Computed values

DD-r²SCAN predicts that Mn on Hf's site in HfZrO4 (space group Pc) (an ordered alloy, in its lowest form at each charge) (remark: not checked against measurements) has a (0/1-) acceptor level above the valence band of 2.09 eV, a pressure derivative of the (0/-1) level position above the valence-band maximum of 9 meV/GPa and a pressure dependence of the (0/-1) level depth below EC, d(EC − ET)/dP of 4 meV/GPa. binary-encounter-Bethe (BEB) theory on Hartree-Fock orbitals with an ωB97M-V threshold predicts that gaseous CI (name: iodomethylidyne radical) (remark: not checked against measurements) has a total cross section for ionization by electron impact at 70 eV of 6.89 Å², a total cross section for ionization by electron impact at 100 eV of 6.40 Å², a total cross section for ionization by electron impact at 200 eV of 4.75 Å², a total cross section for ionization by electron impact at 500 eV of 2.64 Å² and a total cross section for ionization by electron impact at 1000 eV of 1.57 Å². HSE06 on r²SCAN geometries predicts that an In atom (neighbours O at 2.07, 2.09, 2.15, 2.26 and 2.27 Å; nearest metal Zn at 3.09 Å; 5.61 Å from the defect) at an O vacancy (charge +1; the missing O was bonded to 2 In and 1 Ga; nearest metals In at 2.0 Å, In at 2.1 Å, Ga at 2.3 Å, Ga at 3.5 Å and In at 3.8 Å) in InGaZnO4 quenched into the amorphous state at 270 K ps⁻¹ (remark: not checked against measurements; a learned potential made the glass; this method's Ga and In couplings were 30 to 70% too small in two measured radicals; the isotropic part lacks core polarization; this form is never the stable one in HSE06) has an isotropic hyperfine parameter a for In-115 of 48.3 MHz, a ¹¹⁵In A-tensor principal value (smallest by absolute value) of 46.2 MHz, a ¹¹⁵In A-tensor principal value (middle by absolute value) of 46.6 MHz and a ¹¹⁵In A-tensor principal value (largest by absolute value) of 52.0 MHz. rev-vdW-DF2//r²SCAN+rVV10 predicts that MoOCl4 adsorbed on ruthenium (0001) surface with an ordered (2×2) oxygen adlayer in hcp hollows at 1/4 monolayer coverage (1.01 nm² of surface per supercell) (remark: not checked against measurements) has an adsorption energy for molecular (undissociated) adsorption, negative if favourable of -2.95 eV. RPBE-D3//r²SCAN+rVV10 predicts that AlMe2Cl adsorbed on aminated monoclinic HfO2(001), with 3.8 bridging NH2 and 3.8 bridging OH per nm² (undissociated, 0.95 molecules/nm²) (remark: not checked against measurements; the surface is metastable, as it has a lower form) has a ΔE_ads relative to ½ [Al(CH3)2Cl]2(g) of -1.12 eV. B2GP-PLYP-D3(BJ)//ωB97X-D3(BJ) predicts that the gas-phase dissociative electron attachment e⁻ + Ru(acac)2 → Ru(acac) + acac⁻ (acac: acetylacetonato) (remark: not checked against measurements; a ground state's spin is unsure) has a thermodynamic threshold (T = 0 K) of 1.88 eV. r2SCAN gives an O atom (bonded to 1 In and 2 Zn; to 2 In and 2 Zn without the defect; 2.67 Å from the defect) at an O vacancy holding one H (charge +1; as H on metal; the missing O was bonded to 3 In and 1 Zn; nearest metals Zn at 1.7 Å, In at 2.2 Å, In at 2.5 Å, In at 2.6 Å and In at 3.4 Å) in amorphous indium gallium zinc oxide with an atomic ratio of In:Ga:Zn = 3:1:2 (remark: not checked against measurements; a learned potential made the glass; includes a lasting rearrangement of the glass; without the cell's charged background, about 0.2 eV higher per unit of positive charge; with the core hole its sign may differ) an O 1s BE shift (initial state only) vs. mean O BE of the defect-free film of -0.18 eV and a ΔEB(O 1s, initial state) with respect to the same site in the defect-free cell of -0.26 eV. ωB97X-D3(BJ) predicts that the product complex of the gas-phase ligand exchange TiF4 + Al(C2H5)3 → Ti(C2H5)F3 + Al(C2H5)2F (singlet) has an entropy with respect to the infinitely separated reactants (298 K, 1 bar) of -170.9 J/(mol K), a F–Al bond length (additional bond between the reactants) of 1.83 angstrom, a Mayer bond order of the additional F–Al bond between the two reactants of 0.56 and a total Hirshfeld charge of the reactant 1 fragment of -0.20 e. harmonic transition-state theory on r²SCAN+rVV10//rev-vdW-DF2 predicts that the reaction Hf(N(CH3)2)(NH3)* → Hf(HN(CH3)2)(NH2)* on Hf/N-terminated HfN(100) (remark: the same calculation in rev-vdW-DF2 missed its lab check on barriers; the program warned about an electronic state; further bonds break past the saddle) has a base-10 logarithm of the forward reaction rate constant in s⁻¹ at 200 °C of 2.6, a base-10 logarithm of the forward reaction rate constant in s⁻¹ at 300 °C of 4.2, a base-10 logarithm of the forward reaction rate constant in s⁻¹ at 400 °C of 5.4 and a lg(k_rev/s⁻¹) at 300 °C of 3.9. ωB97M-V/SMD//B3LYP-D4 gives the aqueous cleavage of the Si-O bond of SiF3-OPO(OH)2 (a cluster model of phosphosilicate glass) by water (helped by H3PO4) (with 3 extra explicit water molecules and 1 M etchant, via an associative route) (remark: this method missed its lab check) a Gibbs energy ΔG of the post-reactive complex relative to the reactants at infinite separation (25 °C) of -24.0 kJ mol⁻¹. harmonic transition-state theory on rev-vdW-DF2 predicts that the elementary step Al(CH3)I2* + * → Al(CH3)I* + I* on Cu(111) (remark: this method missed its lab check on barriers) has a base-10 logarithm of the forward reaction rate constant in s⁻¹ at 200 °C of 12.1, a base-10 logarithm of the forward reaction rate constant in s⁻¹ at 300 °C of 12.1, a base-10 logarithm of the forward reaction rate constant in s⁻¹ at 400 °C of 12.2 and a log10 of the reaction probability per gas-surface collision at 300 °C of 0.0. B3LYP-D4/C-PCM predicts that TS1 for Ge-O cleavage of Ge(OH)3-OGeH3 (GeO2 cluster model) by HF + H3O⁺ in aqueous solution (3 further explicit waters, etchant at 1 mol/L, its parts already together, associative path; at this point: Ge-F forms and 2 H transfers) has a length of the Ge–O bond to the leaving group of 1.769 angstrom, an imaginary frequency (absolute value) of 170 1/cm, a bond-forming Ge–F distance of 2.352 angstrom and an angle between the forming bond and the leaving-group bond of 83 °. r²SCAN+rVV10 predicts that the reaction Ga* + 3 F* + Hhfac(g) → GaF2(hfac)(g) + HF(g) at the added Ga atom (originally bonded to 6 F) on (01-12) GaF3 with one additional GaF3 unit (periodic surface cell, 2.01 nm² in area) (remark: this method missed its lab check on which materials etch) has a ΔE_overall per atom removed of 2.14 eV. scalar-relativistic r²SCAN predicts that a single gas-phase pair of neutral Be and Ti atoms (μ < 0 if Ti is δ−, lowest-energy electronic solution found) has an electric dipole moment at an internuclear distance of 2.2 Å of 1.57 D. LAK on r²SCAN geometries predicts that an O atom (bonded to 3 Ga; 3.06 Å from the defect) at an O vacancy (charge +2; the missing O was bonded to 3 Ga; nearest metals Ga at 1.9 Å, Ga at 2.0 Å, Ga at 2.1 Å, Ga at 2.7 Å and Ga at 2.9 Å) in a-Ga2O3 (remark: such values missed their lab check; a learned potential made the glass) has a NQCC C_Q for ¹⁷O of 5.14 MHz. rev-vdW-DF2 predicts that a bilayer of α-In2Se3 (fourfold side down) on α-In2Se3 (fourfold side up) midway between AcBbA BcCaB and AcBbA CaAbC stacking (anion sites in capitals, lowest plane first, at a biaxial strain of -4%) (remark: not checked against measurements; a layer's own planes slip at some shifts, so it may keep its form only by symmetry; sensitive to the choice of valence shells) has an E − E(AcBbA BcCaB) of 15.87 meV per unit cell and an interlayer distance between facing atomic planes of 3.207 angstrom. HSE06 gives a Ga vacancy near the interface of Al2O3 on GaN(0001) (GaN side of interface 1, the Ga-face (0001) of GaN facing Al2O3, 0.8 Å in, 3 N and 1 O neighbours) (remark: one site in one model; includes a wider rearrangement of the stack; not converged with the cell's size; this method missed its lab check; includes rebonding) a vertical transition level relative to the valence band maximum of GaN, q = -2 → -3 of 2.97 eV, a relaxation energy after the vertical transition from charge -2 to -3 of 0.79 eV, a vertical transition level relative to the valence band maximum of GaN, q = -3 → -2 of 1.54 eV, a relaxation energy after the vertical transition from charge -3 to -2 of 0.64 eV and a mass-weighted structural difference between the equilibrium geometries in charge states -2 and -3 of 3.8 amu^½ Å. HSE06-D3(BJ)//r²SCAN+rVV10 predicts that the reaction O-GaMe2* + NH2 → O-GaMe(CH2)* + NH3 (hydrogen abstraction by a radical; following O-H* + GaMe3 → O-GaMe2* + CH4; the grafted Ga is bonded to one O and one OH of the surface) on α-cristobalite SiO2(101) with 4.9 single silanols per nm² (1.63 nm² cell) (remark: not checked against measurements; no other adsorption site was searched) has a reactant adsorption energy (negative if bound) of -0.53 eV. PBEsol on HSE06 geometries predicts that the point defect Te(Si) in diamond cubic Si (space group Fd-3m) (charge +1, spin 1/2, about Td symmetry, nucleus: Si with 4 Si at 2.35 to 2.36 Å, 3.87 Å from the atom with the most spin, mean of 12 alike) (remark: probably depends on the cell's size; sensitive to the k-mesh; the isotropic part lacks core polarization) has a Fermi-contact hyperfine coupling a for silicon-29 of -1.40 MHz and a ²⁹Si dipolar hyperfine coupling T (A∥ = a_iso + 2T) of -0.52 MHz. PBEsol on rescaled r²SCAN geometries predicts that a free-standing (110) nanofilm (thickness 1.12 nm) of Mo (space group Im-3m) (5 atomic planes, ordered array of 7.1 N adatoms per nm² on the upper surface, at 300 K, current flow in the [001] direction) (remark: not checked against measurements) has a G_ball/W (ΔEF = -0.2 eV) of 14.9 G₀/nm, a G_ball/W (ΔEF = -0.1 eV) of 14.1 G₀/nm, a G_ball/W (ΔEF = +0.1 eV) of 12.1 G₀/nm and a G_ball/W (ΔEF = +0.2 eV) of 12.8 G₀/nm. r²SCAN + Boltzmann transport with a constant mean free path predicts that SnZnCa (space group P6_3/mmc) (r2SCAN-relaxed structure) (remark: this method missed its lab check; the mean Hall coefficient's sign depends on the scattering that is assumed; so anisotropic that a polycrystal's value can lie far from the mean) has a normal Hall coefficient at 295 K (low field along a, negative for n-type conduction) of -77.1 ×10⁻¹⁰ m³/C, a low-field ordinary Hall coefficient RH at 295 K for B ∥ c of -13.2 ×10⁻¹⁰ m³/C and an ordinary Hall coefficient R0 in the weak-field limit at 295 K, averaged over directions (negative for electron-like carriers) of -55.8 ×10⁻¹⁰ m³/C. RPBE//r²SCAN+rVV10 gives the reaction In(CH3)2* → InCH3* + CH3* (decomposition of an adsorbed fragment; the group's CH3 moves to a surface Ge atom that is three or more bonds from its site, and its In atom bonds to a surface Ge atom that is two bonds from its site) at the two atoms of one dimer (Ge-In(CH3)2 and Ge-CH3) on otherwise clean Si(001)-(2×1) with a Ge top layer (slab model with a 2.36 nm² lateral cell) (remark: r2SCAN+rVV10 missed its lab check on barriers; a state with two lone dangling bonds may have a lower, spin-polarized form) an activation barrier of 0.21 eV. r²SCAN with HSE06 band edges predicts that the point defect Sn(Al) in zinc-blende AlAs (remark: a further charge may be stable; this method missed its lab check) has a highest stable charge state of 1 e and a lower end of the stable charge-state range of 0.00 e. r²SCAN on HSE06 geometries gives the point defect Ti(i) in 4H-SiC (space group P6_3mc) (4H polytype, charge +3, spin 1/2, about Cs symmetry, nucleus: Si with 4 C at 1.77 to 2.13 Å and 1 Ti at 2.23 Å, 2.23 Å from the atom with the most spin) (remark: a mean over unlike nuclei or directions; the isotropic part lacks core polarization) a Fermi-contact hyperfine coupling a for silicon-29 of -7.09 MHz and a ²⁹Si dipolar hyperfine coupling T (A∥ = a_iso + 2T) of -5.36 MHz. LC-ωPBE-D3(BJ)/SMD//B3LYP-D4 gives the aqueous cleavage of the Si-Ge bond of Si(OSiH3)3-GeH3 (a cluster model of SiGe under its native oxide) by water (in neat water with 3 additional explicit waters, associative route) (remark: this method missed its lab check; ωB97M-V's barriers for Ge and SiGe are far above those from measured etch rates) a Gibbs free energy barrier at 25 °C (largest rise from the reactants or any preceding minimum) of 105.6 kJ mol⁻¹ and a decadic logarithm of the Eyring–Polanyi rate per bond in s⁻¹ at 25 °C in neat water of -5.7. RPBE//rev-vdW-DF2 gives the reaction Rh(hfac)(CO)2(g) + 2 NH3(g) → Rh(s) + CF3CHO(g) + 2 HCN(g) + 3 CO(g) + 1/2 H2(g) + 3 HF(g) (hfac: hexafluoroacetylacetonate) (remark: this method missed its lab check, putting depositions too far uphill) a ΔE_elec of reaction of 4.34 eV, a reaction free energy ΔG(T = 200 °C, pi = 1 bar for each gas) of -1.13 eV, a reaction free energy ΔG(T = 300 °C, pi = 1 bar for each gas) of -2.14 eV and a reaction free energy ΔG(T = 400 °C, pi = 1 bar for each gas) of -3.15 eV. r²SCAN+rVV10 gives wurtzite GaN with Gd on 16.7% of the cation sites ((0001) film at +1% biaxial strain, one quasi-random Ga40Gd8N48 cell, single domain) (remark: not checked against measurements) a piezoelectric coefficient e33 of 1.40 C m⁻², a piezoelectric coefficient e31 of -0.50 C m⁻², a piezoelectric coefficient e15 of -0.29 C m⁻² and an effective piezoelectric stress coefficient e31,f of a clamped film of -1.05 C m⁻². ωB97M-V//ωB97X-D3(BJ) predicts that gaseous Rh(O)H2⁻ (singlet, anion of: dihydridooxorhodium) has an electronic energy of the triplet state with respect to the singlet state of 0.18 eV. RPBE//r²SCAN+rVV10 gives the reaction Al* + 3 F* + 2 CO(g) → AlF3(CO)2(g) at the added Al atom (originally bonded to 5 F) on α-AlF3(01-12) + 1 AlF3 (periodic surface cell, 1.92 nm² in area) (remark: not checked against measurements) a ΔE_overall per atom removed of 1.10 eV. ωB97M-V//ωB97X-D3(BJ) gives the gas-phase dissociation Ga(tBu)2 → Ga(tBu) + tBu (remark: not checked against measurements) a bond dissociation energy (BDE) at 0 K of 0.95 eV. LDA on r²SCAN+rVV10 geometries gives a T-phase (P42/nmc) ZrO2 (112) film with 8 layers of metal ions and vacuum on both sides (hkl for a 3.6 × 3.6 × 5.2 Å cell, ε_biax = -1.5%, bare) (remark: not checked against measurements) a surface energy σ (mean of both faces, relative to the equally strained crystal) of 1.8 J/m², an energy with respect to strain-free monoclinic bulk (P21/c) of 559.9 meV per cation, an energy of the corresponding bulk at the same strain with respect to unstrained monoclinic (P21/c) bulk of 49.8 meV per cation and an absolute electrostatic potential energy difference between the vacuum regions on either side of the slab of 0.00 eV. harmonic transition-state theory on r²SCAN+rVV10//rev-vdW-DF2 predicts that the reaction Ti(CH3CH(CH3)OH)(CH3CH(CH3)O)N* → Ti(CH3CH(CH3)O)N* + CH3CH(CH3)OH* on N/Ti-terminated TiN(100) (remark: the same calculation in rev-vdW-DF2 missed its lab check on barriers; a lower minimum than the products' lies just after the saddle) has a log10 of the site-normalized backward rate constant in s⁻¹ at unit coverages, 300 °C of 12.7.